| crystal | space group | system | theory | tensile surface stress averaged over directions [N/m] |
|---|---|---|---|---|
| ThSiTe(001) surface | I4/mmm | Te termination above Th | r²SCAN+rVV10 | 2.4 |
| Ca3Mg2Cu2As4 | P-3m1 | (10-12) surface, ending in half a plane of Ca over Cu | r²SCAN | 0.2 |
| PtSn4(010) surface | Ccce | 2 Sn termination above Pt | r²SCAN | -0.9 |
| MnRu6Si5(010) surface | Cmmm | Ru2Si2 termination above MnRu2Si | r²SCAN | 4.9 |
| Ag2FeSnSe4(100) surface | Pmn21 | a half-occupied layer of Ag2Se2 termination above FeSnSe2 | r²SCAN+rVV10 | 0.7 |
| cubic Laves phase YPt2(100) surface | - | a half-occupied layer of Y termination above 2 Pt | r²SCAN | 1.2 |
| Tl3PS4 (thallium tetrathiophosphate) | Pnma | (001) slab, Tl termination above S, 2 S (out of PS2), P (out of PS2) and 2 Tl | r²SCAN+rVV10 | 0.3 |
| CaHgPb(10-10) surface | P63/mmc | HgPb termination above 2 Ca | r²SCAN | 2.1 |